Be5Sc2C4 (P63/mmc) by HSE06 => calculated band-gap energy 0.4 eV
PtWCl6 (C2/m) by HSE06+D3 => calculated band-gap energy 1.3 eV